Calculated properties

Hf3Zr3Ni2 (space group Amm2), H interstitial by DFT-r2SCAN → binding energy of one added H atom 0.88 eV, volume that one added H atom takes up 3.3 Å³, change of the cell's net moment with one H atom added 0.00 μB
NiAlGe (space group F-43m), interstitial H by DFT-PBEsol → binding energy of one added H atom -0.58 eV, volume that one added H atom takes up 3.1 Å³, change of the cell's net moment with one H atom added 0.00 μB